Calculated properties

PBE0-D3(BJ)/SMD//B3LYP-D4 run on cleavage by HF jointly with H3O⁺ in water of the Si-O bond linking Si(OH)3 and OSi(CH3)3 in a cluster model of a silylated oxide or low-k film, 3 more waters included explicitly, 1 mol dm⁻³ etchant with its components already associated, proceeds associatively (remark: this method missed its lab check) finished: Gibbs energy of the reactant complex relative to the separated reactants (25 °C) = 12.8 kJ/mol, Gibbs energy of the first transition state relative to the separated reactants (Si-F forms and 3 H transfers, 25 °C) = 66.5 kJ/mol, Gibbs energy of the first intermediate relative to the separated reactants (adduct, 25 °C) = 30.3 kJ/mol, Gibbs energy of the second transition state relative to the separated reactants (H transfer, 25 °C) = 44.9 kJ/mol, Gibbs energy of the second intermediate relative to the separated reactants (adduct, 25 °C) = 37.9 kJ/mol, Gibbs energy of the third transition state relative to the separated reactants (H transfer, 25 °C) = 42.0 kJ/mol
rev-vdW-DF2//r2SCAN+rVV10 run on NbN(100) surface carrying 15.5 adsorbed hydrogen atoms per nm², with no adsorbates beforehand, removal of one surface atom as NH3(g), cell area 0.78 nm² (remark: not checked against measurements; a rebuilt layer, which a real surface needn't reach; an upper bound) finished: removal energy (at the easiest site found, with any ligands taken from the surface) = 1.43 eV
LAK ΔSCF on r2SCAN geometries run on amorphous Ga-Zn-O with Ga:Zn = 2:1, Zn atom (neighbours O at 1.86, 2.00, 2.09 and 2.29 Å; nearest metal Ga at 2.85 Å; 3.85 Å from the defect) at an O vacancy (charge +2; the missing O was bonded to 2 Ga and 2 Zn; nearest metals Ga at 2.1 Å, Ga at 2.3 Å, Zn at 2.4 Å, Zn at 2.7 Å and Ga at 3.6 Å) (remark: not checked against measurements; a learned potential made the glass; without the cell's charged background, about 0.2 eV higher per unit of positive charge) finished: core-level Zn 2p binding-energy shift (relative to its element's mean in the defect-free film) = 0.27 eV
r2SCAN meta-GGA run on calcium oxide in #225, fully relaxed (110)[1-10] shear deformation (remark: past the first instability in r2SCAN) finished: distance between the Ca-O neighbours that the load stretches most (at 14% shear strain) = 2.611 Å, distance between the Ca-O neighbours that the load stretches most (at 17.5% shear strain) = 2.678 Å, distance between the Ca-O neighbours that the load stretches most (at 21% shear strain) = 2.747 Å, distance between the Ca-O neighbours that the load stretches most (at 24.5% shear strain) = 2.819 Å, distance between the Ca-O neighbours that the load stretches most (at 28% shear strain) = 2.893 Å, distance between the Ca-O neighbours that the load stretches most (at 31.5% shear strain) = 2.968 Å
r2SCAN+rVV10 run on adsorbate-free β-Si3N4(0001), surface Si atom (bonded to 3 N, and to As of the adsorbate; 0.3 Å below the adsorbate-free surface's top heavy atom) beside intact adsorbed AsH3, surface coverage 0.67 nm⁻² (remark: the surface is metastable, as it has a lower form; at best metastable, as a reacted form is lower) finished: shortest bond length Si-N = 1.62 Å, longest bond length Si-N = 1.80 Å, bond length Si-As (to the adsorbate) = 2.43 Å
rev-vdW-DF2 on r2SCAN+rVV10 geometries run on amorphous Ga2O3, reaction Ga-O + NH3 → Ga-NH2 + H-O of one molecule with one Ga-O bond, at one 2.01 Å bond picked as typical, with the attacked Ga bonded to 6 O, and the leaving O to 3 Ga at angles of 112° and 136° to the bond (remark: not checked against measurements; a learned potential made the glass; other bonds change too; the search is unsure in glasses with a metal; includes a lasting rearrangement of the glass) finished: energy of the molecule beside the bond before it reacts (relative to the free gas and the empty glass) = 1.42 eV
DLPNO-CCSD(T)/CBS//B3LYP-D4 plus ωB97M-V/SMD solvation run on cleavage of the Si–Si bond in the Si cluster model SiH2(SiH3)-SiH3 by aqueous F⁻, no further explicit solvent waters, etchant at 1 M, associative pathway (remark: this method missed its lab check; rough, as its top isn't a saddle; with so few waters the barrier may be far off) finished: Gibbs energy barrier at 25 °C (largest rise from the reactants or any minimum reached first) = 50.4 kJ/mol, log10 of the Eyring rate per bond in s⁻¹ (25 °C, 1 mol/L of etchant) = 4.0
HSE06-D3(BJ)//r2SCAN+rVV10 run on iodine-passivated Ge(100)-2×1 surface with one iodine atom on each dimer atom, etch step (*Ge)2(*GeI)GeI + HI(g) → (*Ge)2GeI2 + *GeHI (HI breaking the Ge-Ge dimer bond), in-plane cell area of 1.28 nm² (remark: its k-points omit Γ, so the gap may be too wide) finished: calculated gap of the thin slab with its surface states (before the step) = 1.51 eV, highest occupied level of the slab (before the step, relative to vacuum) = -5.81 eV, lowest unoccupied level of the slab (before the step, relative to vacuum) = -4.30 eV, calculated gap of the thin slab with its surface states (at the transition state) = 0.86 eV, calculated gap of the thin slab with its surface states (with the products adsorbed) = 1.49 eV